Simulation summary

| Crystal | Case | Theory | Remark | Result |
|---|---|---|---|---|
| a-InGaZnO4 (cooling rate 270 K/ps) | O atom (bonded to 2 In and 1 Zn; 2.88 Å from the defect) at interstitial H (charge -1; as H on metal; nearest metals Ga at 1.7 Å, In at 2.0 Å, In at 2.7 Å, Ga at 3.1 Å and Ga at 3.1 Å) | LAK on r²SCAN geometries | such values missed their lab check; a learned potential made the glass; usually not the lowest form at this charge | quadrupole coupling C_Q of ¹⁷O 5.19 MHz |
| bare Ru(0001) surface | reaction [C6H17N2Si]* + TiCl4 → Cl* + [C6H17N2Si]TiCl3* at a full inhibitor layer of bis(dimethylamino)dimethylsilane (bound by SiMe2(NMe2)2 → SiC6H17N2* + ½ H2; 1.9 per nm²), 1.57 nm² cell, gas at 10 Pa | transition-state theory on optB88-vdW//r²SCAN+rVV10 | not checked against measurements; from a constrained structure, not a true saddle; the adsorbed precursor is ionized, so this holds only at about one per cell; the product can fall back, so it assumes a further step that takes 1 s; with estimated vibrations | log10 of the net rate per site in s⁻¹, ignoring competing reactions (150 °C) -5.4; log10 of the net rate per site in s⁻¹, ignoring competing reactions (250 °C) -6.8; log10 of the net rate per site in s⁻¹, ignoring competing reactions (350 °C) -7.7 |
| bare (0001) surface of α-Al2O3 | Cl atom (bonded to Al of the surface) of reacted NbCl5 (split into Cl4Nb (on Al and O) and Cl (on Al)), coverage 0.73 per nm² | HSE06 ΔSCF on r²SCAN+rVV10 geometries | its lab check passed, but had no case like this; other products may be lower | core-level Cl 2p3/2 binding energy (from the vacuum level of the adsorbate-free surface, calibrated to one measured line) 202.93 eV |
| F_O in amorphous In-Ga-Zn-O (In:Ga:Zn = 10:1:1) | at an O site originally bonded to In at 2.01 Å, In at 2.12 Å, In at 2.14 Å, Fermi level at the conduction band minimum, against ½F2 and ½O2 | DFT-HSE06 | a learned potential made the glass; not checked against measurements; one site in one model | formation energy (charge +1) -1.42 eV; formation energy (charge -1) 0.26 eV |
| wurtzite BeO with Zn on 4.17% of the cation sites | stress-free, one quasi-random Be46Zn2O48 cell, single domain | DFT-HSE06 | not checked against measurements | elastic constant C11 440 GPa; elastic constant C12 128 GPa; elastic constant C13 97 GPa; elastic constant C33 476 GPa; elastic constant C44 140 GPa |
| B20 RuSi | oxygen incorporated on the silicon sublattice (O_Si) | DD-RSH-CAM | - | distance from the O atom to its nearest neighbour, Ru (charge 0) 1.99 Å; displacement of the O atom from the lattice site (charge 0) 0.50 Å |
| Hf(NMe2)4 adsorbed on fluorinated monoclinic HfO2(001), with 7.6 bridging F per nm² | coverage 0.95 per nm², intact | r²SCAN+rVV10 | one of several forms of this termination; the surface is metastable, as it has a lower form | deformation energy of the surface 1.42 eV; deformation energy of the adsorbate 2.59 eV; interaction energy of the deformed adsorbate and surface -7.52 eV; nonlocal dispersion term of the adsorption energy -1.15 eV |
| Si_Al in NiAl(110) (Al/Ni-terminated, site depth 2.1 Å) | - | RPBE on rescaled rev-vdW-DF2 geometries | the same calculation in rev-vdW-DF2 missed its lab check on pure metals | substitution energy (Si taken from solid Si, Al returned to solid Al) 0.24 eV; segregation energy (from the like site 4.2 Å deep, negative if this site is favored) -0.15 eV |